Computed values

We ran r²SCAN on PbSb2O6 (Pmma) and found that its directional harmonic mean hole mass ⟨1/m_h*⟩⁻¹ is 1.221 mₑ.
We ran PBEsol on MnFe2Si (Fm-3m) and found that its m_L (most magnetic element) is 0.014 μ_B.
We ran HSE06 on Pt3Si (C2/m) (+0.75% biaxial strain in the (001) plane) and found that its density of states N(E) averaged over approximately E_F ± 0.2 eV is 0.142 states/eV per atom.
When NaC9H7O7 (P-1) (uniaxial strain ∥ [001]: -0.5%) is calculated with PBEsol, the strain energy E_s is 0.029 meV/atom and the uniaxial stress (tension positive) is -0.176 GPa.
We ran MACE-MPA-0 (machine-learned potential) on Pd6Mg2B (Fm-3m) and found that its Hill shear modulus is 48.78 GPa, its E_Hill is 129.8 GPa, its C11 is 180.8 GPa, its C12 is 101.6 GPa, its C44 is 56.07 GPa and its Poisson's ratio (Voigt–Reuss–Hill average) is 0.331.
When FeZn2Al6 (P-62m) (+0.5% biaxial strain parallel to (0001)) is calculated with PBEsol, the density of states N(E) averaged over approximately E_F ± 0.2 eV is 0.422 states/eV per atom, the strain energy E_s is 0.415 meV/atom and the direction-averaged in-plane stress σ_ip (positive for tension) is 1.044 GPa.
We ran TPSS on FeRhPd2 (P4/mmm) (remark: doubtful: it includes the strain energy of another functional's geometry) and found that its enthalpy of formation is 0.0 eV atom⁻¹.
When BeGa2Te4 (I-4) (+1% biaxial strain parallel to (001)) is calculated with PBEsol, the calculated direct band gap is 1.021 eV.
When MgSn4Se5 (I4/m) is calculated with SOGGA, the enthalpy of formation is -0.6 eV atom⁻¹.
When Lu2C (P-3m1) is calculated with PBEsol, the density of states N(E) averaged over approximately E_F ± 0.2 eV is 0.765 states/eV per atom, the average Fermi velocity is 2.346 10⁵ m/s, the C11 is 169.4 GPa, the C12 is 52.57 GPa, the C13 is 14.74 GPa and the C33 is 134.4 GPa.
When ordered AlP0.2Sb0.8 (R3m) (+1.5% biaxial strain parallel to (0001)) is calculated with r²SCAN, the directional harmonic mean hole mass ⟨1/m_h*⟩⁻¹ is 0.222 mₑ, the strain energy E_s is 4.931 meV/atom and the direction-averaged in-plane stress σ_ip (positive for tension) is 1.863 GPa.
When Al3BP3Sb (Amm2) is calculated with r²SCAN, the directional harmonic mean hole mass ⟨1/m_h*⟩⁻¹ is 0.283 mₑ.
We ran HISS on Pt4GeTe5 (R-3m) (-2.4% biaxial strain parallel to (11-20)) and found that its calculated energy gap is 0.0 eV.
We ran MACE-MPA-0 (machine-learned potential) on Nb4Co (Ibam) and found that its enthalpy of formation is 0.0 eV atom⁻¹.
We ran r²SCAN on K3SiH7 (P4/mbm) and found that its calculated energy gap is 3.5 eV.
We ran LDA on Ti2Pt3Ni3 (Pmmm) (uniaxial strain ∥ [010]: +1%) (remark: doubtful: the average over energy may be far from the value at the Fermi level itself, and can even change the other way) and found that its density of states N(E) averaged over approximately E_F ± 0.2 eV is 0.353 states/eV per atom.
When Zn2La3YO8 (Amm2) is calculated with PBEsol, the V/N is 13 Å3/atom.
When RbLiPtF6 (P312) is calculated with r²SCAN, the Hill shear modulus is 12.15 GPa, the E_Hill is 31.93 GPa, the C11 is 43.96 GPa, the C12 is 20.05 GPa and the C13 is 20.61 GPa.
When SmInTe2 (R-3m) is calculated with PET-OMat-S (machine-learned potential), the enthalpy of formation is -1.0 eV atom⁻¹.
We ran RPA@r2SCAN on HfInSe2 (R-3m) and found that its enthalpy of formation is -1.0 eV atom⁻¹.
When beryllium telluride (P42/mnm) is calculated with PET-OMat-S (machine-learned potential), the V/N is 24 Å3/atom.
We ran PBEsol on FePtAgCu (I-4m2) (remark: doubtful) and found that its magnetocrystalline anisotropy K per atom (K > 0 for an easy axis) is -0.065 meV/atom.
When CdCu2ZnO4 (Pmmm) is calculated with rev-vdW-DF2, the reflectance (589 nm) is 22.79 %, the real part of the complex refractive index at 589 nm is 1.914, the k at 589 nm is 1.194, the real part of the complex refractive index at 193 nm is 1.325 and the k at 193 nm is 1.248.
When Al2Te2S3 (C2/m) (using the Ga2Te2S3 cell parameters) is calculated with PBEsol+D3 (remark: doubtful: it relaxed to a cell whose proportions differ from the given one's by over 8%), the calculated energy gap is 0.8 eV.
We ran PBEsol on SC16 GaAs (Pa-3) (-1.5% uniaxial strain along [111]) and found that its strain energy E_s is 1.561 meV/atom and its uniaxial stress (tension positive) is -1.666 GPa.
When Ag2MnSeO6 (R3) (↑↑↓ spin order) is calculated with WC+U, the total magnetic moment per atom is 0.1 μ_B/atom.
We ran BLYP on NaLiAuF6 (P-31c) (using the NaLiCuF6 cell parameters) (remark: doubtful: the average over energy may be far from the value at the Fermi level itself, and can even change the other way) and found that its density of states N(E) averaged over approximately E_F ± 0.4 eV is 0.609 states/eV per atom.
We ran PBEsol on TaMoRuCo5 (Pmm2) and found that its enthalpy of formation is -0.1 eV atom⁻¹.
When LiZrPtGa (F-43m) is calculated with PBEsol (remark: doubtful: two programs disagree under PBEsol), the k at 589 nm is 1.440.
When Nb3Au2 (I4/mmm) (+1% biaxial strain parallel to (001)) is calculated with SCAN, the calculated energy gap is 0.0 eV.
When MgZnIn4O8 (Amm2) is calculated with r²SCAN, the V/N is 12 Å3/atom.
When pyrite-type nickel fluoride (FM configuration) is calculated with r2SCAN+rVV10, the largest local spin magnetic moment μ_spin is 1.776 μ_B. Experiment gives NiF2 (rutile, P42/mnm) an ordered moment of 2 μB (for Ni).